Simulation summary

Ru (ruthenium metal) (P63/mmc), Ti_Ru-O_i pair, 96-site supercell, 3.13 Å apart, sharing 2 host neighbours, O beside 4 Ru by r2SCAN → relaxation volume change ΔV_rel on pairing 0.0 Å³, maximum host-atom displacement 0.38 Å, partial charge on titanium from Bader analysis 1.42 e, shortest titanium-ruthenium distance 2.62 Å, displacement of Ti from the ideal lattice site 0.04 Å, partial charge on oxygen from Bader analysis -0.96 e